According to HSE06 hybrid DFT, Au on Si's site next to interstitial H in diamond cubic Si (space group Fd-3m) (in its lowest form at each charge) has a lowest principal value of the defect elastic dipole, q = -1, Fermi energy at the valence-band maximum (expansion positive) of -1.3 eV, an elastic dipole tensor, middle principal component, q = -1, EF at VBM, positive if the defect expands the lattice of 2.0 eV and a largest elastic dipole eigenvalue at charge -1, Fermi energy at the valence-band maximum (positive if the lattice expands) of 8.4 eV. According to r2SCAN meta-GGA, a germanium interstitial in rhombohedral lanthanum aluminium oxide (in the most stable geometry along its diffusion pathway) (remark: rough, as the host's stress is far from linear; depends on the cell's size; a rival form or path lies close; not checked against measurements) has a lowest principal elastic dipole moment at charge 0 (positive sign: defect expands the lattice) of 28.6 eV, an intermediate principal elastic dipole component, charge 0 (sign convention: positive = expansive) of 31.8 eV and a largest principal value of the elastic dipole tensor in charge state 0 (positive for lattice expansion) of 40.3 eV. According to HSE06 hybrid DFT, a calcium substitutional on aluminum adjacent to a sulfur substitutional on nitrogen in wurtzite aluminium nitride (space group P6₃mc, No. 186) (energetically preferred configuration in each charge state) (remark: the pair may not be bound; not checked against measurements) has a lowest principal value of the defect elastic dipole, q = +2, Fermi energy at the valence-band maximum (expansion positive) of 27.9 eV, an elastic dipole tensor, middle principal component, q = +2, EF at VBM, positive if the defect expands the lattice of 28.1 eV and a largest elastic dipole eigenvalue at charge +2, Fermi energy at the valence-band maximum (positive if the lattice expands) of 38.8 eV. At the r2SCAN meta-GGA level, a hafnium substitutional on aluminum adjacent to a hydrogen interstitial in sapphire (aluminum(III) oxide) (energetically preferred configuration in each charge state) (remark: the supercell may bias an open shell's anisotropy; not checked against measurements) shows a lowest principal value of the defect elastic dipole, q = -1, Fermi energy at the valence-band maximum (expansion positive) of 9.6 eV, an elastic dipole tensor, middle principal component, q = -1, EF at VBM, positive if the defect expands the lattice of 29.2 eV and a largest elastic dipole eigenvalue at charge -1, Fermi energy at the valence-band maximum (positive if the lattice expands) of 34.8 eV. At the HSE06 hybrid DFT level, a silver substitutional on zinc adjacent to a missing zinc atom in zinc-blende ZnS (space group F-43m, No. 216) (energetically preferred configuration in each charge state) (remark: not checked against measurements) shows a lowest principal value of the defect elastic dipole, q = -2, Fermi energy at the valence-band maximum (expansion positive) of -2.6 eV, an elastic dipole tensor, middle principal component, q = -2, EF at VBM, positive if the defect expands the lattice of 1.2 eV and a largest elastic dipole eigenvalue at charge -2, Fermi energy at the valence-band maximum (positive if the lattice expands) of 1.8 eV. According to DD-r²SCAN, a magnesium substitutional on silicon adjacent to a phosphorus substitutional on silicon in β-trisilicon tetranitride (energetically preferred configuration in each charge state) (remark: the supercell may bias an open shell's anisotropy; not checked against measurements) has a lowest principal value of the defect elastic dipole, q = +1, Fermi energy at the valence-band maximum (expansion positive) of 9.3 eV, an elastic dipole tensor, middle principal component, q = +1, EF at VBM, positive if the defect expands the lattice of 11.1 eV and a largest elastic dipole eigenvalue at charge +1, Fermi energy at the valence-band maximum (positive if the lattice expands) of 13.1 eV. According to HSE06 hybrid DFT, B on C's site next to vanadium (V, which isn't a vacancy) on Si's site in 4H-SiC (space group P63mc) (in its lowest form at each charge) (remark: the pair may not be bound; not checked against measurements) has a lowest principal value of the defect elastic dipole, q = -2, Fermi energy at the valence-band maximum (expansion positive) of 13.8 eV, an elastic dipole tensor, middle principal component, q = -2, EF at VBM, positive if the defect expands the lattice of 16.9 eV and a largest elastic dipole eigenvalue at charge -2, Fermi energy at the valence-band maximum (positive if the lattice expands) of 16.9 eV. According to GGA-PBEsol, interstitial Fe in α-quartz GeO2 (space group P3121) (in the lowest form on its migration path) (remark: a rival form or path lies close; the supercell may bias an open shell's anisotropy; not checked against measurements) has a lowest principal value of the defect elastic dipole, q = +2, Fermi energy at the valence-band maximum (expansion positive) of -1.5 eV, an elastic dipole tensor, middle principal component, q = +2, EF at VBM, positive if the defect expands the lattice of 2.1 eV and a largest elastic dipole eigenvalue at charge +2, Fermi energy at the valence-band maximum (positive if the lattice expands) of 2.4 eV.